First-principles data

Q: What does r²SCAN on r²SCAN+rVV10 geometries give for a surface Ir atom (bonded to 9 Ir, and to C and Al of the adsorbate; 0.2 Å above the adsorbate-free surface's top heavy atom; one of 2 alike) beside intact adsorbed AlEt3 on bare Ir(111) (coverage 0.98 per nm²) (remark: partly dissociated, with a bond stretched by over 18%)?
A: The ground-state QTAIM charge of Ir is -0.22 e and the Bader charge of Ir with the core hole (hole charge included) is -0.34 e.